Simulation summary

Task: estimate the GGA-PBEsol result for the (111) surface of Cs₂ThCl₆ (space group Fm3̄m, No. 225) (12.3 Å film).
Answer: computed VBM–CBM gap 4.93 eV

Q: What does HSE give for ordered Mg₀.₅Zn₀.₅Ag (space group P4/mmm, No. 123)?
A: The computed VBM–CBM gap is 0.00 eV.

Task: estimate the DFT-LDA result for a sheet of NbS2F2 (space group P-1) (2 layers).
Answer: computed VBM–CBM gap 1.72 eV

Task: estimate the r²SCAN result for the (110) surface of Ba₂CaRuO₆ (space group Fm3̄m, No. 225) (5.9 Å film) (remark: not the ground state).
Answer: computed VBM–CBM gap 0.59 eV

Q: What does r²SCAN+rVV10+SOC give for Pb₄SnGeBr₁₂ (space group C2/m, No. 12)?
A: The computed VBM–CBM gap is 2.02 eV.

Task: estimate the HSE result for the (100) surface of SrZnSb₂ (space group I4/mmm, No. 139) (8.7 Å film).
Answer: computed VBM–CBM gap 0.23 eV

Q: What does rVV10 give for ZrS2I2 (space group C2/m)?
A: The computed VBM–CBM gap is 1.20 eV.

Q: What does HISS give for an ultrathin sheet of Mo₂SSe₂Te (space group Cm, No. 8) (1 layer)?
A: The computed VBM–CBM gap is 1.95 eV.

Task: estimate the HISS result for a film with its surfaces parallel to the (110) planes of MgTaPt₂ (about 12 Å thick, with Cd for the outermost Mg).
Answer: computed VBM–CBM gap 0.00 eV

Task: estimate the GGA-PBEsol result for the (001) surface of FePSe (space group P2₁/c, No. 14) (10.6 Å film) (remark: doubtful: the gap is so narrow that the bands may be crossed or inverted).
Answer: computed VBM–CBM gap 0.07 eV

Q: What does HSE give for Be₂Cd₂STe₃ (space group Pmm2, No. 25)?
A: The computed VBM–CBM gap is 1.91 eV.

Q: What does v2-sregTM give for Pt8PdCu2 (space group C2/m)?
A: The computed VBM–CBM gap is 0.00 eV.

Task: estimate the DD-PBE0 result for Ca₂AuP (space group Cm, No. 8).
Answer: computed VBM–CBM gap 0.84 eV

Q: What does rMS-RPBEl give for WPO₄F (space group C2/c, No. 15)?
A: The computed VBM–CBM gap is 0.00 eV.

Q: What does GGA-PBEsol give for Nb2CrMo3 (space group R-3m)?
A: The computed VBM–CBM gap is 0.00 eV.

Task: estimate the AM05 result for the (110) surface of La₂AlSi (space group P2₁/m, No. 11) (10.0 Å film).
Answer: computed VBM–CBM gap 0.00 eV

Q: What does HSEsol give for the (112̄0) surface of potassium chromium disulfide (space group P3̄m1, No. 164) (5.4 Å film)?
A: The computed VBM–CBM gap is 1.29 eV.

Q: What does HSE give for the (100) surface of RuPS (space group P21/c) (16.0 Å film)?
A: The computed VBM–CBM gap is 0.99 eV.

Task: estimate the HSE result for CaBe2Ge2-type ThCo₂P₂.
Answer: computed VBM–CBM gap 0.00 eV

Task: estimate the vdW-DF-C09 result for Li₂AgAsSe₄ (space group I4̄2m, No. 121).
Answer: computed VBM–CBM gap 0.57 eV

Task: estimate the r²SCAN result for the (100) surface of HfFeNiSi₂ (space group I4̄m2, No. 119) (3.7 Å film).
Answer: computed VBM–CBM gap 0.00 eV

Q: What does HSE give for a film with its surfaces parallel to the (100) planes of Mn₃Ga₂Al₂ (about 8 Å thick (on the ordered crystal's own axes))?
A: The computed VBM–CBM gap is 0.00 eV.

Task: estimate the HSE result for the (100) surface of LaRuCoB₂ (space group I4̄m2, No. 119) (7.5 Å film).
Answer: computed VBM–CBM gap 0.00 eV

Q: What does GGA-PBEsol give for ScFe₄P₂ (space group P4₂/mnm, No. 136)?
A: The computed VBM–CBM gap is 0.00 eV.